Compound & Space group & Case & lab value & Theory & Remark & Surface energy σ [J m⁻²] \\
\hline
Li3Zn2SbO6 & C2/m & (010) surface, 9.2 Å film & - & DFT-PBE & - & 0.88 \\
InGaPAs(11-20) surface & R3m & 6.2 Å film & - & DFT-PBE & - & 0.59 \\
In3AsSb2(0 1 0) surface & Imm2 & 6.9 Å film & - & DFT-r2SCAN & - & 0.49 \\
TaInS2(11-20) surface & P-6m2 & 6.7 Å film & - & PET-MAD-S 1.6 (machine-learned potential) & - & 1.07 \\
α-quartz silicon(IV) oxide(0001) surface & P3_221 & 7.3 Å film & SiO2 (quartz, P3121): mean surface energy = 0.78 J/m² (powder) & DFT (LDA) & doubtful: it includes the strain energy of another functional's geometry & 2.55 \\
alpha-ThSi2-type strontium disilicide(1 1 0) surface & - & 7.9 Å film & - & DFT-PBE & - & 0.68 \\
InAl2Sb3(11-20) surface & P3m1 & 6.7 Å film & - & CHGNet 0.3.0 (machine-learned potential) & - & 0.25 \\
fluorite-type cobalt disilicide(1 1 1) surface & - & 15.3 Å film & - & DFT-PBEsol & - & 1.71 \\
RuSeTe(1 0 0) surface & Pmn2_1 & 5.9 Å film & - & DFT-PBE & - & 1.10 \\
cesium monoxide (Cs2O) & R-3m & (11-20) surface, 4.3 Å film & - & DFT-PBE & - & 0.08 \\
Ga3Al2Sb5 & Imm2 & (100) surface, 8.7 Å film & - & DFT-PBEsol & - & 0.59 \\
GaAlN2(11-20) surface & R3m & 4.7 Å film & - & CHGNet 0.3.0 (machine-learned potential) & - & 1.37 \\
PtCu2(0 1 0) surface & P2_1/m & 6.7 Å film & - & MEAM (force field) & - & 1.76 \\
TaMoN2(10-10) surface & P-3m1 & 9.9 Å film & - & DFT (LDA) & - & 2.50 \\
Ba3P4(0 1 0) surface & Fdd2 & 13.8 Å film & - & CHGNet 0.3.0 (machine-learned potential) & - & 0.18 \\
In4GaP5(1 0 0) surface & Imm2 & 4.1 Å film & - & DFT-PBEsol & - & 0.58 \\